bixbyite indium oxide, In vacancy, charge 0, spin 1/2, on the In site with 6 O at a mean 2.19 Å, about C2 symmetry, nucleus: In with 6 O at 2.07 to 2.28 Å, 4.43 Å from the atom with the most spin, mean of 2 alike | HSE06 (remark: the isotropic part lacks core polarization) | ¹¹⁵In isotropic hyperfine constant: -2.07 MHz | anisotropic ¹¹⁵In hyperfine interaction constant b (A∥ = a + 2b): 0.15 MHz
monoclinic IGZO (InGaZnO4) (P2/m), complex of an Al atom occupying a Ga lattice site and the Zn vacancy, Ga and Zn ordered in rows, charge -1, spin 1/2, about C1 symmetry, nucleus: In with 6 O at 2.10 to 2.26 Å, 4.64 Å from the atom with the most spin | HSE06 (remark: this charge is never the stable one; the isotropic part lacks core polarization) | ¹¹⁵In isotropic hyperfine constant: -16.1 MHz | anisotropic ¹¹⁵In hyperfine interaction constant b (A∥ = a + 2b): 0.50 MHz